- added hydrogen atom in amorphous TiSi, in one cell, at the highest saddle of the easiest endless path, with nearby atoms Si 1.72, Ti 1.78, Ti 1.80 Å away, without zero-point energy: DFT (r2SCAN) (remark: not checked against measurements; for H in metallic glasses such barriers are mostly above the measured ones; a learned potential made the glass) activation energy of permeation (per atom, from H2 gas) 0.68 eV, activation energy of diffusion 1.21 eV